DFT results

NiAsS (Pca21), (100) surface, 11.2 Å film
functional: r²SCAN+SOC
electronic density of states near the Fermi level (within about 0.2 eV): 0.454 states/eV per atom

Mg3 Pt7, thin (100)-oriented layer, slab thickness ca. 14 Å, Miller indices {110} in the underlying cubic lattice, Cd substitution at the outermost Mg positions
functional: r2SCAN meta-GGA
electronic density of states near the Fermi level (within about 0.2 eV): 0.605 states/eV per atom

Ba3 Ca1 Sr2 (Cmmm, #65), (100)-oriented surface, 16.6 Å thick
functional: r²SCAN+SOC
remark: doubtful
electronic density of states near the Fermi level (within about 0.2 eV): 1.340 states/eV per atom

Hf1 Nb2 S8 Ta1 (C2/m, #12), 2D sheet, 2L
functional: MS0
electronic density of states near the Fermi level (within about 0.2 eV): 0.347 states/eV per atom

lithium metal, thin (0001)-oriented layer, ~15 Å thick, outermost Li replaced by Mn
functional: r²SCAN+SOC
electronic density of states near the Fermi level (within about 0.2 eV): 0.547 states/eV per atom
maximum spin magnetic moment on a single atom: 4.236 Bohr magnetons
largest orbital moment magnitude on any atom: 0.005 Bohr magnetons

S4 Sn1 W1 (C2/m, #12), 2D sheet, 2L
functional: SCAN+rVV10
electronic density of states near the Fermi level (within about 0.2 eV): 0.266 states/eV per atom

Al2 Co1 Y1 (Cmcm, #63)
functional: r²SCAN+rVV10+SOC
electronic density of states near the Fermi level (within about 0.2 eV): 0.719 states/eV per atom

Ag2Al (C2/m), (100) surface, 19.8 Å film
functional: DFT (PBEsol)
electronic density of states near the Fermi level (within about 0.2 eV): 0.292 states/eV per atom